MnPtIrO6 (P-31c) / r2SCAN+U / magnitude of the Mn spin magnetic moment with spin-orbit coupling: 3.94 μ_B / magnitude of the Ir spin magnetic moment with spin-orbit coupling: 0.77 μ_B / magnitude of the O spin magnetic moment with spin-orbit coupling: 0.16 μ_B / net spin moment μ_S from a spin-orbit calculation: 2.20 μB per formula unit
NpS6ScSr2 (P21/c) / r2SCAN meta-GGA / magnitude of the Np spin magnetic moment with spin-orbit coupling: 2.14 μ_B
Ag2FeSe4Sn (Pmn21) / r2SCAN+rVV10 / magnitude of the Fe spin magnetic moment with spin-orbit coupling: 3.31 μ_B
Rh2ScSn (Fm-3m) / r2SCAN meta-GGA / magnitude of the Rh spin magnetic moment with spin-orbit coupling: 0.36 μ_B / net spin moment μ_S from a spin-orbit calculation: 0.74 μB per formula unit